DFT results

r2SCAN meta-GGA run on orthorhombic PtSn (Pnma) finished: number of electrons in occupied 5d states per Pt atom = 9.1, occupied Pt 5d band center relative to the Fermi level = -3.92 eV, number of electrons in occupied 5s states per Sn atom = 1.5, occupied Sn 5s band center relative to the Fermi level = -8.08 eV, number of electrons in occupied 5p states per Sn atom = 2.6, occupied Sn 5p band center relative to the Fermi level = -4.26 eV
r2SCAN meta-GGA run on LaZnAlGe2 (P3m1) finished: ε′(633 nm) = 13, absorptive part ε_2 of the complex permittivity for 633 nm light = 17
r²SCAN+U run on orthorhombic LuYCr₂O₈ (F222) finished: number of electrons in occupied 3d states per Cr atom = 3.9, occupied Cr 3d band center relative to the valence band maximum = -4.97 eV, number of electrons in occupied 2p states per O atom = 4.8, occupied O 2p band center relative to the valence band maximum = -4.11 eV
r2SCAN meta-GGA run on tetragonal Ti₅NbSb₂ (P4̄m2) finished: heat of formation = -0.43 eV/atom